Simulation summary

amorphous oxide of Ga and Zn in the atomic ratio 1:2, O atom (neighbours Zn at 1.93 Å (which has 3 O), Zn at 1.95 Å (4 O), Zn at 1.98 Å (5 O), Zn at 2.01 Å (4 O); 2.67 Å from the defect) at an O vacancy holding one H (charge -1; as H on metal; the missing O was bonded to 1 Ga and 3 Zn; nearest metals Zn at 1.8 Å, Zn at 1.9 Å, Ga at 2.3 Å, Zn at 2.4 Å and Zn at 3.3 Å); LAK ΔSCF on r²SCAN geometries (remark: not checked against measurements; a learned potential made the glass; metals trap two of the electrons, and in HSE06 such forms are almost never as stable as charge +1; includes a lasting rearrangement of the glass; without the cell's charged background, about 0.2 eV higher per unit of positive charge); oxygen 1s core-level binding energy minus its mean value in the film without defects: -0.56 eV
amorphous In-Ga oxide (In:Ga = 1:2), O atom (neighbours Ga at 1.84 Å (which has 5 O), Ga at 1.94 Å (5 O), Ga at 2.16 Å (4 O); 2.45 Å from the defect) at an O vacancy holding two H (charge 0; as two H on metals; the missing O was bonded to 3 Ga; nearest metals Ga at 1.9 Å, Ga at 2.3 Å, Ga at 2.7 Å, Ga at 3.0 Å and Ga at 3.3 Å); r²SCAN ΔSCF (remark: not checked against measurements; a learned potential made the glass; includes a lasting rearrangement of the glass); oxygen 1s core-level binding energy minus its mean value in the film without defects: -0.37 eV
amorphous InGaZnO4 of low density (5.24 g/cm³), O atom (neighbours Zn at 1.95 Å (which has 4 O), Zn at 1.95 Å (4 O), In at 2.14 Å (6 O), In at 2.29 Å (4 O); 3.68 Å from the defect) at an O vacancy holding one H (charge -1; as H on metal; the missing O was bonded to 2 In and 1 Zn; nearest metals In at 1.5 Å, In at 1.8 Å, Zn at 2.1 Å, Ga at 3.3 Å and Zn at 3.5 Å); LAK ΔSCF on r²SCAN geometries (remark: not checked against measurements; a learned potential made the glass; it may ionize in a larger cell; metals trap two of the electrons, and in HSE06 such forms are almost never as stable as charge +1; without the cell's charged background, about 0.2 eV higher per unit of positive charge); oxygen 1s core-level binding energy minus its mean value in the film without defects: -0.01 eV
β-Ga2O3, S(O)-Zn(Ga) complex, charge +3, on the Ga site with 6 O at 1.94 to 2.08 Å and the O site with 4 Ga at 1.87 to 2.07 Å, atom: O with 1 S at 1.59 Å and 1 Ga at 1.93 Å, 1.6 Å from the defect; PBEsol ΔSCF on r²SCAN geometries (remark: such values missed their lab check); O 1s BE shift referenced to the same crystallographic site in the pristine host: 2.74 eV; O 1s BE shift referenced to the mean over O sites in the pristine host: 2.52 eV